DFT results

α-cristobalite SiO2(101) with 4.9 single silanols per nm², etch step (*O)SiF(CH3)2 + HF(g) + NH3(g) → *OH + NH3(g) + SiF2(CH3)2(g) (HF breaking the last Si-O back bond, with NH3 as the proton's relay), 1.63 nm² cell
functional: rev-vdW-DF2//r2SCAN+rVV10
remark: not checked against measurements; a proton is already shared or passed in the adsorbed state
energy of co-adsorption of both molecules prior to reaction (exothermic negative): -1.79 eV

Ge(111) with a monolayer of H (one on each outermost Ge atom), etch step (*Ge)SiHF2 + HF(g) + H2O(g) → *GeH + H2O(g) + SiHF3(g) (HF breaking the last Si-Ge back bond, with H2O as the proton's relay), supercell cross-section 1.25 nm²
functional: HSE06-D3(BJ)//r2SCAN+rVV10
remark: not checked against measurements
energy of co-adsorption of both molecules prior to reaction (exothermic negative): -0.70 eV

fluorinated wurtzite ZnO(10-10), with 11.9 F per nm², etch step *ZnF + *O + HF(g) + HF(g) → *ZnF-F + *O-H + HF(g), where F is shared with Zn and Zn (HF splitting its H-F bond over ZnF and O, with a second HF as the proton's relay), at a site with one Zn that starts bonded to O at 1.88, O at 1.93, O at 1.99 and F at 2.05 Å, 1.34 nm² cell
functional: RPBE//r2SCAN+rVV10
remark: not checked against measurements; the surface is metastable, as it has a lower form
energy of co-adsorption of both molecules prior to reaction (exothermic negative): -0.26 eV
E(separated products) − E(separated reactants): -0.19 eV
reaction energy ΔE$_{r}$ (free reactants to adsorbed products, desorption excluded): -0.45 eV
desorption energy E$_{des}$ of the volatile product: 0.26 eV

β-phase Si$_{3}$N$_{4}$ (10$\bar{1}$0) surface functionalized with NH$_{2}$ at 4.5 groups/nm² and NH at 4.5 groups/nm², etch step (*N)3SiF + HF(g) + NH3(g) → (*N)2SiF2 + *NH + NH3(g) (HF breaking the Si-N back bond, with NH3 as the proton's relay), supercell cross-section 1.32 nm²
functional: RPBE//r2SCAN+rVV10
remark: not checked against measurements
energy of co-adsorption of both molecules prior to reaction (exothermic negative): -0.71 eV
E(separated products) − E(separated reactants): 0.00 eV
ΔE$_{r}$ for the most favorable site identified (isolated reactants → isolated products): -0.30 eV
reaction energy ΔE$_{r}$ (free reactants to adsorbed products, desorption excluded): -0.06 eV

Si0.5Ge0.5(100)-(2×1), with one H on each dimer atom, etch step (*Ge)(*Si)SiF2 + HF(g) + H2O(g) → (*Ge)SiF3 + *SiH + H2O(g) (HF breaking the Si-Si back bond, with H2O as the proton's relay; once the site has reacted with 1 HF), at the Si that starts bonded to F at 1.60, F at 1.61, Si at 2.35 and Ge at 2.39 Å, whose 2.35 Å bond breaks, 1.22 nm² cell
functional: HSE06-D3(BJ)//r2SCAN+rVV10 with a ωB97M-V cluster correction
remark: not checked against measurements; one random arrangement of the alloy
energy of co-adsorption of both molecules prior to reaction (exothermic negative): -0.73 eV
E(separated products) − E(separated reactants): -1.33 eV
reaction energy ΔE$_{r}$ (free reactants to adsorbed products, desorption excluded): -1.44 eV
desorption energy E$_{des}$ of the volatile product: 0.11 eV